Crystal; Space group; System; Method; Bader charge of S (ground state) [e]; Change in the Bader charge of S (from the perfect crystal) [e]
molybdenite (MoS2); P6_3/mmc, no. 194; (V_Mo–P_S) defect complex, 2H polytype, at the measured lattice, charge -3, atom: S with 1 P at 2.08 Å and 2 Mo at 2.42 Å, 1.9 Å from the defect; r2SCAN meta-GGA; -0.65; -0.03